crystal & space group & system & functional & remark & result \\
\hline
single gas-phase pair of neutral B and Hf atoms & - & lowest electronic state identified & scalar-relativistic r2SCAN & - & energy separation of the two lowest-lying electronic configurations found at an internuclear distance of 1.6 Å 0.28 eV; energy separation of the two lowest-lying electronic configurations found at an internuclear distance of 1.8 Å 0.15 eV \\
reactant complex of the gas-phase oxidative addition Ru(cymene) + SiH2Cl2 → RuH(SiHCl2)(cymene) & - & triplet; cymene: p-cymene & ωB97X-V & - & overall charge on the first reactant's atoms by Hirshfeld (stockholder) partitioning 0.05 e; N_α − N_β on the first reactant fragment 2.00 \\
amorphous InGaZnO4 of low density (5.53 g/cm³) & - & O atom (neighbours Ga at 2.12 Å (which has 5 O), In at 2.12 Å (6 O), In at 2.17 Å (5 O), In at 2.18 Å (4 O); 3.75 Å from the defect) at an O vacancy holding one H (charge 0; as H on metal; the missing O was bonded to 4 In; nearest metals In at 2.1 Å, In at 2.2 Å, In at 2.6 Å, In at 2.7 Å and Ga at 3.6 Å) & r2SCAN meta-GGA & not checked against measurements; a learned potential made the glass; this form is never the stable one in HSE06 & contact hyperfine parameter for O-17 -35.5 MHz; ¹⁷O hyperfine coupling A_xx (smallest-magnitude principal value) -25.0 MHz; oxygen-17 principal hyperfine parameter A of intermediate magnitude -25.2 MHz; principal ¹⁷O hyperfine coupling constant of largest magnitude -56.3 MHz \\
α-quartz SiO2 & P3221 & Ir on Si's site, net spin 1 μB at charge -2 and 2 μB at charge -3, in a metastable form at charge -2 & DD-r2SCAN & a lower electronic state was found; the spin is unsure; an unsure charge correction; such values missed their lab check & relaxation energy in charge state -2, from the equilibrium geometry of charge state -3 1.37 eV; S (q = -2, from the q = -3 geometry) 48; 1D effective phonon energy ħΩ, charge -2, -2/-3 CCD 23 meV; relaxation energy in charge state -3, from the equilibrium geometry of charge state -2 1.67 eV; S (q = -3, from the q = -2 geometry) 49; 1D effective phonon energy ħΩ, charge -3, -2/-3 CCD 29 meV \\
Ga0.75Sc0.25N (wurtzite), Lu content 12.5% of cation sites & - & σ = 0, single SQS configuration, Ga30Sc12Lu6N48 & r2SCAN meta-GGA & the same calculation in r2SCAN+rVV10 missed its lab check & ε∞ (E ⊥ c) 5.79; ε_∞ parallel to c 5.99 \\
gaseous MgCp(NHMe)⁻ & - & doublet, anion of: (cyclopentadienyl)(methylamido)magnesium & ωB97X-D3(BJ) & the ion is at best metastable & zero point energy (ZPE) 3.691 eV \\
cubic CoSi2 & No. 225 & Pt substitutional on Si, Δμ_i ≤ 0 and vacancy E_f ≥ 0 as the only bounds on the rich limits, no limits from other compounds & RPBE on r2SCAN geometries & not checked against measurements & dissolution energy of Pt from bulk Pt (Co-rich) 0.23 eV; dissolution energy of Pt from bulk Pt (Si-rich) 0.85 eV \\
gas-phase dissociative electron attachment e⁻ + Ti(NEt2)2 → Ti(NEt2)⁻ + NEt2 & - & - & ωB97M-V//ωB97X-D3(BJ) & not checked against measurements & thermochemical reaction threshold ΔE(0 K) 2.73 eV \\
β-Si3N4(0001) with 6.0 OH and 6.0 NH per nm², carrying the product of Ru(dmbd)(CO)3 → Ru(dmbd)(CO)2* + CO & - & H2 adsorbed, lateral cell area 1.50 nm², under 10 Pa of gas & transition-state theory on rev-vdW-DF2//r2SCAN+rVV10 & not checked against measurements; the slab has a lower form & log₁₀ of the equilibrium fractional surface coverage of the undissociated molecule at 250 °C, reactions excluded -7.6 \\
amorphous Al2O3 surface with an OH density of 7.2 nm⁻² & - & inhibitor layer of butylamine (bound by BuNH2 + OH* → C4H10N* + H2O), 1.11 nm² surface unit cell & ωB97M-V//r2SCAN+rVV10 & r2SCAN+rVV10 missed its lab check on layers' densities and losses; one patch of a glass that a learned potential made; some protons have moved; the slab has a lower form & coverage-dependent reaction energy per added molecule (0 to 0.9 molecules per nm²) -0.03 eV; coverage-dependent reaction energy per added molecule (0.9 to 1.8 molecules per nm²) -0.50 eV; coverage-dependent reaction energy per added molecule (1.8 to 2.7 molecules per nm²) 0.17 eV \\
amorphous gallium zinc oxide (Ga:Zn = 1:5 in atomic ratio) with interstitial hydrogen & - & N = 150 atoms, sample 4 & HSE06 + transition-state theory with r2SCAN prefactors & a learned potential made the glass; the activation energy is too high, to judge by measurements & trap-limited defect diffusivity at 100 °C as log10(D in cm²/s), E_F at the CBM, trapping in charge state -1 -15.5; trap-limited defect diffusivity at 200 °C as log10(D in cm²/s), E_F at the CBM, trapping in charge state -1 -12.6; trap-limited defect diffusivity at 300 °C as log10(D in cm²/s), E_F at the CBM, trapping in charge state -1 -10.6; trap-limited defect diffusivity at 400 °C as log10(D in cm²/s), E_F at the CBM, trapping in charge state -1 -9.3 \\
GaN(0001) with 0.75 ML NH2 and 0.25 ML NH3 together capping every top Ga atom & - & surface Ga atom (bonded to 4 N; 1.9 Å below the surface's top heavy atom; one of 12 alike) & PBEsol ΔSCF on r2SCAN+rVV10 geometries & its lab check passed, but had no case like this; the slab has an unscreened polarization field; its calibration, in a metal, may not carry over & vacuum-referenced Ga 2p3/2 core-level binding energy calibrated against one experimental peak 1120.71 eV \\
diffusion of the interstitial H along the coincidence interface of Al3Sc(111) with O-terminated α-quartz SiO2(0001) & - & matched at 3:4 surface cells, rotated by 30°, SiO2 strained by 1.7% and 1.7% & DFT (PBEsol) & the same calculation in r2SCAN missed its lab check; an idealized interface; a lower structure may exist & point-defect segregation energy from bulk Al3Sc (negative if exothermic) -1.08 eV \\
clean vicinal Si(001)-2×1 with rebonded SB steps & - & reaction SiH3CH3(g) → SiH2CH3* + H* (dissociative adsorption) at two neighbouring rebonded atoms at a step's foot (bare Si and bare Si), surface cell area 4.73 nm² & r2SCAN+rVV10 & not checked against measurements; a structure isn't fully relaxed; the steps were kept buckled, though a level form with spins is lower in some methods & reaction energy relative to the separated reactants -2.49 eV \\
solid Zr(mmp)2(OtBu)2 & - & molecular crystal, space group P212121, 4 formula units per primitive cell, an ordered model of a disordered crystal & r2SCAN+rVV10//rev-vdW-DF2 & the same calculation in rev-vdW-DF2 missed its lab check on differences between like compounds & static sublimation energy without vibrational contributions 135.2 kJ/mol; latent heat of sublimation at 298 K, estimated by subtracting 2RT from the static energy 130.3 kJ/mol \\
the gas-phase dissociative ionization e⁻ + WO2Br → WOBr + O⁺ + 2 e⁻ & - & - & CCSD(T)//ωB97X-D3(BJ) & not checked against measurements; a large triples correction & thermochemical reaction threshold ΔE(0 K) 20.61 eV \\
the gas-phase ion-pair formation e⁻ + GeH2MeCl → GeHMeCl⁺ + H⁻ + e⁻ & - & - & B2GP-PLYP-D3(BJ)//ωB97X-D3(BJ) & not checked against measurements & thermochemical reaction threshold ΔE(0 K) 10.32 eV \\
electron-induced breakup of a free Mo(SiH3)F5 molecule into structurally rearranged Mo(SiH3)F4⁺, a neutral fluorine atom and 2 outgoing electrons & - & - & PBE0-D3(BJ)//ωB97X-D3(BJ) & not checked against measurements & thermochemical reaction threshold ΔE(0 K) 10.97 eV \\
unsupported (011) nanosheet comprising 4 cationic layers of orthorhombic Pca21-ZrO2 & - & P_s along c, 1 × (F⁻ adsorbed on the + face, F replacing O on the − face) per cell of area 38 Å² & LDA on r2SCAN+rVV10 geometries & not checked against measurements & surface energy σ (mean of both faces, relative to the crystal and free HF and H2O at 0 K) 0.94 J/m^2; total energy referenced to the monoclinic (P21/c) bulk crystal and isolated HF and H2O at T = 0 K 595.1 meV per cation; relative energy of the parent bulk polymorph, referenced to bulk monoclinic P21/c 40.1 meV per cation; vacuum level on the side the polarization points toward minus that on the opposite side 1.67 eV \\
near-interface Ga vacancy with added H in an amorphous Al2O3/amorphous InGaZnO4 stack & - & 2.2 Å into the a-InGaZnO4 from interface 1 & r2SCAN meta-GGA & one site in one model; a metastable level in HSE06; the glass itself may hold the carrier; the passivant doesn't stay bonded at the defect; includes a wider rearrangement of the stack; its depth differs with its charge; the same calculation in HSE06 missed its lab check & +2/+1 trap level above the valence band edge of amorphous InGaZnO4 0.78 eV; +1/0 trap level above the valence band edge of amorphous InGaZnO4 0.40 eV \\
otherwise H-covered 4H-SiC(000-1) & - & reaction SiCl2(g) + CH3* → CH2(SiHCl2)* (insertion in a surface bond) at a surface C atom, co-adsorbed H on an adjacent C, slab supercell with 0.98 nm² surface area per side & r2SCAN+rVV10 & - & length of the newly formed Si-C bond in the product 1.87 Å; length of the newly formed Si-H bond in the product 1.47 Å \\
hydrogenated amorphous SiC with 42 atomic percent hydrogen (simulated as Si40C44H60) & - & reaction Si-H + H2 → Si-H + H2 of one molecule with one Si-H bond, one typical 1.5 Å Si–H bond, bonded neighbours: 1 H and 3 C for the target Si, 1 Si for the outgoing H & PBE0-D3(BJ) on r2SCAN+rVV10 geometries & the glass is a bond-switching model & theoretical band gap at Γ of the host cell before the molecule is added 4.32 eV; theoretical reactant-state energy gap of the cell at the Gamma point (molecule alongside) 4.31 eV; theoretical gamma-point energy gap of the simulation cell at the TS geometry 4.33 eV; theoretical band gap E_g of the simulation cell (Γ point, product) 4.32 eV \\
otherwise H-passivated Si(001)-2×1 surface & - & reaction Cl* + H* → HCl(g) (recombinative desorption) at neighbouring atoms of two dimers in one row (Si-Cl and Ge-H), surface cell area 2.36 nm² & RPBE//r2SCAN+rVV10 & not checked against measurements & reaction energy with products at infinite separation 2.40 eV; surface reaction energy excluding product desorption 2.32 eV; energy cost of desorbing the gaseous product from the surface 0.07 eV \\
the gas-phase dissociative ionization e⁻ + SnMe2F → SnMeF + CH3⁺ + 2 e⁻ & - & - & B2GP-PLYP-D3(BJ)//ωB97X-D3(BJ) & not checked against measurements & thermochemical reaction threshold ΔE(0 K) 11.00 eV \\